Computed values

At the r2SCAN meta-GGA level, rhombohedral rubidium hexafluoroiridate(V) (RbIrF6) (space group R-3m) shows a net magnetization of 0.00 μB per atom.
At the HSE06 hybrid DFT level, tetragonal KLaN2H2 (space group I4/mcm) shows an atomic volume of 16.4 Å^3/atom.
At the r2SCAN+U+rVV10 level, trigonal VTcCl6 (space group P-31c) shows an atomic volume of 22.7 Å^3/atom.
According to r2SCAN0, hexagonal TlB2F7 (space group P-6m2) has a net magnetization of 0.00 μB per atom.
According to HSE06 hybrid DFT, cubic boron oxide (B2O3) (space group I213) has a net magnetization of 0.00 μB per atom.
According to r2SCAN+U, triclinic CsNiO2 (space group P-1) has an atomic volume of 21.8 Å^3/atom.
At the r2SCAN+rVV10 level, RbTcF4 (space group C2/c) shows a net magnetization of 0.67 μB per atom.
At the HSE06+D3 level, monoclinic (C4H8O2)(Cl2) (space group C2/m) shows an atomic volume of 10.4 Å^3/atom.